{"compound": "polar o-phase (Pca21) Hf₀.₅Zr₀.₅O₂ (001) film with 6 layers of metal ions and vacuum on both sides", "system": "P ∥ c, Hf/Zr layer-ordered, 1×2 supercell, passivated by 2 OH⁻ on the +P face and 2 H⁺ on the −P face, 2 Ga_Hf + 1 V_O per 53 Å², dopants in the top cation layer of the +P face", "method": "one-shot HSE06 on r2SCAN+rVV10 orbitals and geometries", "remark": "not checked against measurements", "solution energy per Ga, taking up β-Ga₂O₃ and giving off monoclinic HfO₂ [eV per Ga]": 0.068}